| formula | space group | system | method | remark | highest-frequency Γ mode without LO–TO splitting [cm^-1] |
|---|---|---|---|---|---|
| β-B2O3 | - | - | r²SCAN | without LO-TO splitting | 1258 |
| CdZn3S4 | No. 38 | +1.6% biaxial (001) strain at constant perpendicular cell length | GGA-PBEsol | without LO-TO splitting | 317 |
| AlFeB2O6 | No. 148 | - | PET-OMat-S (machine-learned potential) | not the ground state; without LO-TO splitting | 1203 |
| Al2WO6 | No. 162 | -3.6% biaxial (0001) strain at constant perpendicular cell length | r2SCAN+D3(BJ)-ATM | without LO-TO splitting | 968 |
| Ca3W2N6 | I4/mmm | -1.2% biaxial strain in the (001) plane | PET-MAD-S 1.6 (machine-learned potential) | without LO-TO splitting | 899 |
| CaYPd4Al2 | No. 187 | - | GGA-PBEsol | without LO-TO splitting | 296 |
| Sr2SeI2 | P-3m1 | - | HSE06+D3 | without LO-TO splitting | 165 |
| AgCuBi | No. 107 | lattice fixed to that of AgCuIn | GGA-PBEsol | doubtful: differences from other cells or methods may come from unequal k-meshes, smearings or other settings; without LO-TO splitting | 178 |